Calculated properties

Task: estimate the DFT-PBEsol result for tetragonal Cs2InCl5 (space group P4/mmm).
Answer: shear modulus (Hill average) 6.20 GPa, Young's modulus (Hill average) 15.82 GPa, elastic constant C11 19.94 GPa, elastic constant C12 2.02 GPa and elastic constant C13 6.28 GPa

Task: estimate the PET-OMAD-S (machine-learned potential) result for tetragonal LiCd2GaTe4 (space group I-42m).
Answer: shear modulus (Hill average) 13.03 GPa, Young's modulus (Hill average) 34.65 GPa, elastic constant C11 45.34 GPa, elastic constant C12 27.27 GPa, elastic constant C13 28.80 GPa and elastic constant C33 44.08 GPa